First-principles data

According to HSE, Sc4SbS2 [Cmcm, orthorhombic] ((001)-plane biaxial strain: -4.5%) has a density of states N(E) averaged over approximately E_F ± 0.4 eV of 0.390 states/eV per atom, a strain energy per atom of 40.14 meV/atom and an average in-plane stress (σ_xx + σ_yy)/2 (tensile > 0) of -7.228 GPa.

At the GGA-PBEsol level, ScRh2CoB [P4/mmm, tetragonal] shows a cell volume per atom of 13 Å³ per atom.

According to rev-vdW-DF2, MgSn3O4 [I4mm, tetragonal] has an enthalpy of formation of -1.7 eV/atom.

According to PET-OMat-S (machine-learned potential), Ta2Nb2MoP5 [P-6m2, hexagonal] (uniaxially strained by -2.25% along [11-20]) has a strain energy per atom of 5.347 meV/atom and a uniaxial normal stress (compression negative) of -5.035 GPa.

At the r²SCAN+D3(BJ) level, C7F5N [Pc, monoclinic] (remark: doubtful) shows an effective mass of electrons of 5.63 m₀.

According to r²SCAN, Ta4Nb3 [P6/mmm, hexagonal] has a cell volume per atom of 18 Å³ per atom.

According to r²SCAN, HfNiCuAl [P-3m1, trigonal] has a cell volume per atom of 15 Å³ per atom.

At the MACE-MPA-0 (machine-learned potential) level, ordered CaBiO2I0.25Br0.75 [Cm, monoclinic] (biaxially strained by -1.5% in the (010) plane, cell otherwise fixed) shows a strain energy per atom of 3.397 meV/atom and an average in-plane stress (σ_xx + σ_yy)/2 (tensile > 0) of -1.765 GPa.